When Li₂SrSe₂ [P-3m1] is calculated with r²SCAN+rVV10, the reciprocal of the direction-averaged inverse hole effective mass is 0.553 m0.